DFT results

We ran optB88-vdW//r2SCAN+rVV10 on the reaction N-H* + Hf(NMe2)4 → N-Hf(NMe2)3* + HNMe2 (Hf(NMe2)4 = tetrakis(dimethylamido)hafnium) at a full inhibitor layer of benzotriazole (bound by benzotriazole + NH2* → C6H4N3* + NH3; 3.4 per nm²) on a-Si3N4 with 4.3 NH2/nm² and 4.3 NH/nm² (surface cell area 1.16 nm²) (remark: not checked against measurements; from a constrained structure, not a true saddle; its edge-sharing tetrahedra may be unusually reactive; one patch of a glass that a learned potential made; the slab has a lower form) and found that its ΔETS (vs. separated reactants) is 3.21 eV, its Ea from the adsorbed state is 4.16 eV and its change in transition-state energy on inhibition, inhibited minus uninhibited, most favourable site on each surface is 4.15 eV.

We ran HSE06-D3(BJ)//r2SCAN+rVV10 on the reaction MoCl5 → MoCl4* + Cl* at a full inhibitor layer of 1-octanethiol (bound by OctSH + OH* → C8H17S* + H2O; 4.5 per nm²) on amorphous Al2O3 with 7.2 OH/nm² (surface cell area 1.11 nm²) (remark: not checked against measurements; from a constrained structure, not a true saddle; one patch of a glass that a learned potential made; the slab has a lower form) and found that its ΔETS (vs. separated reactants) is 1.97 eV and its change in transition-state energy on inhibition, inhibited minus uninhibited, most favourable site on each surface is 3.93 eV.

We ran optB88-vdW//r2SCAN+rVV10 on the reaction HfCl4 → HfCl3* + Cl* at a full inhibitor layer of aniline (bound by aniline → C6H6N* + ½ H2; 2.0 per nm²), less one molecule per cell, on bare Co(0001) (1.47 nm² cell) (remark: not checked against measurements; an unconfirmed saddle) and found that its ΔETS (vs. separated reactants) is -2.22 eV, its Ea from the adsorbed state is 0.12 eV and its change in transition-state energy on inhibition, inhibited minus uninhibited, most favourable site on each surface is -0.47 eV.

When the reaction O-[C3H9Si]* + TaCl5 → O-TaCl4* + [C3H9Si]Cl at a full inhibitor layer of (dimethylamino)trimethylsilane (bound by SiMe3(NMe2) + H* → SiC3H9* + C2H7N; 2.8 per nm²) on amorphous SiO2 with 4.1 OH per nm² (1.45 nm² cell) is calculated with rev-vdW-DF2//r2SCAN+rVV10 (remark: not checked against measurements; an unconfirmed saddle; one patch of a glass that a learned potential made; the slab has a lower form), the ΔETS (vs. separated reactants) is 1.20 eV and the Ea from the adsorbed state is 1.67 eV.

We ran r2SCAN on r2SCAN+rVV10 geometries on the reaction Si-F + H2O → Si-OH + HF of one molecule with one Si-F bond in fluorosilicate glass (SiOF) with 7% F (modelled as Si36F8O68) (at one 1.59 Å bond picked for a low transition state, with the attacked Si bonded to 1 F and 3 O, and the leaving F to 1 Si) (remark: barely checked against measurements; the glass is a bond-switching model; probably about 0.2 eV too low, to judge by coupled cluster on molecules) and found that its E(TS) − E(free molecule) − E(empty glass) is 0.86 eV and its transition-state energy above the molecule's lowest state beside the bond is 1.12 eV.

We ran r2SCAN+rVV10 on the reaction Si-CH3 + NH3 → Si-NH2 + CH4 of one molecule with one Si-CH3 bond in hydrogenated amorphous silicon carbide (a-SiC:H, 42 at.% H, Si40C44H60 cell) (lowest value found among bonds of this type) (remark: barely checked against measurements; the glass is a bond-switching model; probably about 0.2 eV too low, to judge by coupled cluster on molecules) and found that its E(TS) − E(free molecule) − E(empty glass) is 1.78 eV.

We ran optB88-vdW//r2SCAN+rVV10 on the reaction RuO4 → RuO3* + O* at a full inhibitor layer of 1,3-dimethylimidazol-2-ylidene (bound by IMe → C5H7N2* + ½ H2; 3.8 per nm²), less one molecule per cell, on clean (0001) surface of ruthenium (surface cell area 1.57 nm²) (remark: not checked against measurements; from a constrained structure, not a true saddle; its electronic state is in doubt) and found that its ΔETS (vs. separated reactants) is -4.54 eV and its change in transition-state energy on inhibition, inhibited minus uninhibited, most favourable site on each surface is 0.02 eV.

We ran r2SCAN on r2SCAN+rVV10 geometries on the reaction Si-CH3 + HF → Si-F + CH4 of one molecule with one Si-CH3 bond in organosilicate glass (SiCOH) with CH3/Si = 1/3 (Si30C10O55H30 model) (averaged over 3 representative bonds) (remark: barely checked against measurements; the glass is a bond-switching model; probably about 0.2 eV too low, to judge by coupled cluster on molecules) and found that its E(TS) − E(free molecule) − E(empty glass) is 1.50 eV and its transition-state energy above the molecule's lowest state beside the bond is 1.88 eV.

We ran r2SCAN+rVV10 on the reaction Si-O + H2O → Si-OH + H-O of one molecule with one Si-O bond in Si4O5N2 (amorphous) (one representative site, d(Si–O) = 1.61 Å, ∠Si–O–Si = 149°, attacked Si bound to 3 O + 1 N, leaving O to 2 Si) (remark: barely checked against measurements; a learned potential made the glass; probably about 0.2 eV too low, to judge by coupled cluster on molecules) and found that its E(TS) − E(free molecule) − E(empty glass) is 1.83 eV and its transition-state energy above the molecule's lowest state beside the bond is 2.02 eV.

When the reaction [C4H9S]* + MoCl5 → Cl* + [C4H9S]MoCl4 at a full inhibitor layer of butanethiol (bound by BuSH → C4H9S* + H*; 5.1 per nm²) on pristine C54-TiSi2(001) (surface cell area 1.57 nm²) is calculated with optB88-vdW//r2SCAN+rVV10 (remark: not checked against measurements; from a constrained structure, not a true saddle; other bonds change too; the slab has a lower form), the ΔETS (vs. separated reactants) is -0.03 eV.

We ran optB88-vdW//r2SCAN+rVV10 on the reaction Mo(NMe2)4 → C8H23MoN4* + H* (by C-H scission; Mo(NMe2)4 = tetrakis(dimethylamido)molybdenum) at a full inhibitor layer of (dimethylamino)trimethylsilane (bound by SiMe3(NMe2) → SiC5H14N* + ½ H2; 2.0 per nm²) on bare Mo(110) (1.54 nm² cell) (remark: not checked against measurements) and found that its ΔETS (vs. separated reactants) is 0.63 eV, its Ea from the adsorbed state is 1.44 eV, its change in transition-state energy on inhibition, inhibited minus uninhibited, most favourable site on each surface is 4.05 eV and its reaction energy to the adsorbed products, relative to the separated reactants is 0.25 eV.

When the reaction Hf-N + H2O → Hf-OH + H-N of one molecule with one Hf-N bond in amorphous Hf2Si2O5N2 (mean over 3 typical bonds) is calculated with r2SCAN on r2SCAN+rVV10 geometries (remark: barely checked against measurements; a learned potential made the glass; probably about 0.2 eV too low, to judge by coupled cluster on molecules; the search is unsure in glasses with a metal; many such bonds gave no path; at some sites the attacked bond doesn't fully break; at some sites a higher saddle may lie on the way), the E(TS) − E(free molecule) − E(empty glass) is 0.95 eV.

We ran RPBE//r2SCAN+rVV10 on the reaction O-H* + Si2Cl6 → O-Si(SiCl3)Cl2* + HCl (first ligand exchange; SiCl3 = trichlorosilyl) on amorphous InGaZnO4 with 6.9 OH/nm² (1.16 nm² supercell) (remark: r2SCAN+rVV10 missed its lab check on barriers; a barrierless path may exist; one patch of a glass that a learned potential made) and found that its relative energy of the transition state (zero = separated reactants) is 0.55 eV and its reverse barrier from the adsorbed products is 0.37 eV.

We ran rev-vdW-DF2//r2SCAN+rVV10 on the reaction Ru(tmm)(CO)3 → Ru(tmm)(CO)2* + CO (Ru(tmm)(CO)3 = tricarbonyl(trimethylenemethane)ruthenium) at a full inhibitor layer of ethanol (bound by EtOH + OH* → C2H5O* + H2O; 4.7 per nm²) on amorphous Ta2O5 with 4.7 OH/nm² (surface cell area 1.27 nm²) (remark: not checked against measurements; a surface atom is drawn up, over an unknown barrier; from a constrained structure, not a true saddle; one patch of a glass that a learned potential made; the slab has a lower form) and found that its ΔETS (vs. separated reactants) is 3.20 eV, its Ea from the adsorbed state is 3.61 eV and its change in transition-state energy on inhibition, inhibited minus uninhibited, most favourable site on each surface is 2.32 eV.

When the reaction Ti-O + H2O → Ti-OH + H-O of one molecule with one Ti-O bond in SrTiO3 (amorphous) (at one 1.76 Å bond chosen for a low-energy saddle point, where the Ti under attack has 5 O neighbours and the leaving O has 1 Ti and 2 Sr, its other bonds lying at 96° and 141° to this one) is calculated with rev-vdW-DF2 on r2SCAN+rVV10 geometries (remark: barely checked against measurements; a learned potential made the glass; other bonds change too; probably about 0.2 eV too low, to judge by coupled cluster on molecules; the search is unsure in glasses with a metal; the attacked bond doesn't fully break), the E(TS) − E(free molecule) − E(empty glass) is -0.29 eV.

When the reaction Ca-O + H2O → Ca-OH + H-O of one molecule with one Ca-O bond in CaMgSi2O6 (amorphous) (at one 2.45 Å bond picked for a low transition state and for a low product, with the attacked Ca bonded to 5 O, and the leaving O to 1 Si, 1 Mg and 1 Ca at angles of 98° and 137° to the bond) is calculated with r2SCAN+rVV10 (remark: barely checked against measurements; a learned potential made the glass; other bonds change too; probably about 0.2 eV too low, to judge by coupled cluster on molecules; the search is unsure in glasses with a metal), the E(TS) − E(free molecule) − E(empty glass) is -0.56 eV and the transition-state energy above the molecule's lowest state beside the bond is 0.26 eV.